Computed values

## a-InGaZnO$_{4}$, 24 In atoms, defect-free, quenched sample 2
LAK on r2SCAN geometries results
remark: such values missed their lab check, which had only other elements; a learned potential made the glass
mean size of the quadrupole coupling C_Q of ¹¹⁵In (over all): 186 MHz
mean size of the quadrupole coupling C_Q of ¹¹⁵In (over the 12 bonded to 5 O): 218 MHz
mean size of the quadrupole coupling C_Q of ¹¹⁵In (over the 12 bonded to 6 O): 154 MHz